Calculated properties

Ba₃Lu₂O₆ in #167, element: Lu; r2SCAN, harmonic; root-mean-square displacement of Lu along one axis at 298 K by r2SCAN 0.071 Å